Simulation summary

Formula & Space group & Case & Method & Remark & Result \\
\hline
ScRh$_3$B$_4$ & No. 176 & Y$_{\mathrm{Sc}}$ defect, 1 out of 4 & GGA-PBEsol & - & energy of substitution 0.74 eV \\
Zr2Sn3Se10 & C2/m & - & PET-OMat-S+D3(BJ) (machine-learned potential) & - & bulk elastic modulus 35 GPa \\
RhCuSe$_4$(100) slab & No. 10 & 4.8 Å thick & r2SCAN+SOC & doubtful: it includes the strain energy of another functional's geometry & γ$_{surf}$ 0.50 J/m² \\
Ti$_2$Ga & No. 63 & - & HSE & - & DOS near E$_F$ (about ±0.4 eV) 0.569 states/eV per atom \\
Bi$_{10}$Se$_3$ & No. 166 & P$_{\mathrm{Se}}$ defect (3-fold site), 1 out of 12 & r2SCAN+D3(BJ) & - & length of lattice vector a 4.376 Å; c 76.69 Å; mean dopant–neighbour distance over the 3 closest atoms 2.771 Å; relative change in mean atomic volume -0.474 % \\
TaNO(100) slab & No. 109 & 7.8 Å thick & r2SCAN+rVV10 & - & VBM depth below vacuum 6.56 eV \\
AgNi$_2$GaF$_8$ & No. 65 & - & HSE & - & volume per atom 12.5 Å³ per atom \\
Sc$_2$IrCoGa$_4$ & No. 38 & - & GGA-PBEsol & - & bulk elastic modulus 127 GPa \\
V$_2$TiO$_5$ & No. 63 & - & r2SCAN+D3(BJ)-ATM & - & maximum spin magnetic moment on a single atom 1.597 μB \\
MgLa$_4$Zn$_3$ & No. 47 & Hf$_{\mathrm{La}}$ defect (next to 6 La, 2 Mg and 6 Zn), 1 out of 16 & HSE & - & energy of substitution 1.12 eV \\
Zr8N7 & C2/m & neutral N interstitial, 30-atom cell & BLYP & - & DOS near E$_F$ (about ±0.4 eV) 0.346 states/eV per atom \\
Ge$_3$Te$_4$ & No. 166 & two-dimensional crystal, 1 monolayer & r2SCAN+rVV10 & - & average nearest-neighbor distance ⟨d$_{NN}$⟩ 2.810 Å; separation of the outermost nuclei along the surface normal 10.61 Å; length of lattice vector a 3.997 Å \\
Ti$_2$S$_3$ & No. 163 & V$_{\mathrm{Ti}}^{0}$ defect (site 3 of 3), 40-atom supercell, Ti-rich conditions & GGA-PBEsol & - & E$_f$ 3.94 eV \\
Pd$_2$In & No. 12 & V$_{\mathrm{Pd}}^{0}$ defect (next to 6 In and 6 Pd), 36-atom supercell, Pd-rich conditions & GGA-PBEsol & - & E$_f$ 1.46 eV \\
Ga$_2$AlBP$_4$ & No. 156 & S$_{\mathrm{P}}$ defect (next to 1 Al and 3 Ga), 1 out of 16 & HSE & - & energy of substitution 0.58 eV \\
Y$_2$Se$_3$ & No. 12 & V$_{\mathrm{Y}}^{0}$ defect (site 2 of 3), 30-atom supercell, Se-rich conditions & HSE & doubtful: it includes the strain energy of another functional's geometry & E$_f$ 4.20 eV \\